First-principles data

Calculations on an O atom (bonded to 1 Ga and 2 Zn at 1.81 to 1.94 Å) in amorphous InGaZnO4 of low density (5.53 g/cm³) (defect-free, quenched sample 4) with r2SCAN with semicore states (remark: such values missed their lab check; a learned potential made the glass; the sign means little, as η is near 1) yield a ¹⁷O NMR quadrupolar coupling parameter C_Q of 3.99 MHz.